{"formula": "hexagonal ScWC2", "sg": "P63/mmc", "case": "element: W", "xc": "r²SCAN", "mean screening shift of W 4f7/2 [eV]": -0.12}